Simulation summary

Within GGA-PBEsol, a neutral Sb vacancy (next to 6 Hf) in Hf3ZrSb2As2 (P3m1) (32-atom cell, from the pure elements) is found to have a formation energy of 3.81 eV.
Neutral antisite ruthenium on the molybdenum sublattice in Ir1 Mo1 Ru1 W1 (Pmmm, #47) (pure-element reservoirs, 32-atom supercell) was studied in SG4 (remark: doubtful: it includes the strain energy of another functional's geometry), where its formation energy equals 0.09 eV.